Simulation summary

crystal; space group; case; functional; result
Ti4SiN3; P63/mmc, hexagonal; Sn at the Si position, 25% Sn-doped; SOGGA; electronic density of states near the Fermi level (within about 0.4 eV) 0.454 states/eV per atom
zinc-blende AlN; -; Co at the Al position, 6.25% Co-doped; GGA-PBEsol; "total spin magnetic moment of the cell 4 Bohr magnetons; max. atomic spin moment ms 2.614 Bohr magnetons"
intermetallic CoPt2Ni9; P4/mmm, tetragonal; Ag at the Pt position, site fraction 1/8; r²SCAN; "lattice parameter a 3.605 angstrom; cell length c 10.62 angstrom; doped-site bond distance d_avg, averaged over the 12 nearest neighbours 2.587 angstrom; per-atom volume change ΔV/V0 0.283 %"
gallium oxide (GaO); Immm, orthorhombic; (0 1 0)-oriented surface, 7.9 Å thick film; PBEsol+D3; E_vac − E_VBM 5.38 eV
intermetallic YScCu; P4/nmm, tetragonal; -; HSE12s; electronic density of states near the Fermi level (within about 0.4 eV) 0.918 states/eV per atom
inverse Heusler Fe2CoSi; F-43m, cubic; -; optB88-vdW; "electronic density of states near the Fermi level (within about 0.2 eV) 0.394 states/eV per atom; average band velocity magnitude at EF 4.181 10⁵ m/s; spin polarisation near the Fermi level 51.42 %; max. atomic spin moment ms 2.568 Bohr magnetons"
lanthanum aluminum oxide (La3AlO); Pm-3m, cubic; -; PBEsol+SOC; electronic density of states near the Fermi level (within about 0.4 eV) 0.714 states/eV per atom
intermetallic Rh2InSn; -; (100) film, t_film ≈ 9 Å, surface ∥ parent {110}_cubic, outermost In → Fe; GGA-PBEsol; work function 4.68 eV